compound & case & theory & remark & result \\
\hline
Si on the Cu sublattice at the metastable structure of the Σ5 (310)[001] symmetric tilt boundary in θ-CuAl$_{2}$ & one impurity atom per 0.91 nm² & PBEsol & not checked against measurements & effect of solute on work of separation, per solute atom, Rice-Wang (positive = cohesion-enhancing, negative = embrittling), ground-state solute site on either fracture surface -0.66 eV \\
an extra Ni atom in amorphous SiO2 & charge -1, Fermi level at mid-gap, mean over cells' lowest sites & DD-PBE0 on r2SCAN geometries & not checked against measurements; a learned potential made the glass & incorporation energy relative to an isolated Ni atom 2.13 eV \\
non-crystalline In$_{2}$O$_{3}$ & In atom (neighbours O at 2.11, 2.13, 2.13, 2.20 and 2.27 Å; nearest metal In at 3.19 Å; 2.39 Å from the defect) at an O vacancy (charge +2; the missing O was bonded to 4 In; nearest metals In at 2.2 Å, In at 2.4 Å, In at 2.4 Å, In at 2.7 Å and In at 4.0 Å) & r2SCAN ΔSCF & not checked against measurements; a learned potential made the glass; without the cell's charged background, about 0.2 eV higher per unit of positive charge & ΔE$_{B}$(In 3d) with respect to the pristine-film In average 0.23 eV \\
clean Pt(111) surface after uptake of 3.7 Cl atoms/nm² & removal of one surface atom as PtCl2(g), lateral cell area of 0.80 nm² & RPBE//r2SCAN+rVV10 & not checked against measurements; an upper bound & energy required for removal at the least strongly held site found, any ligands being taken from the surface 2.99 eV \\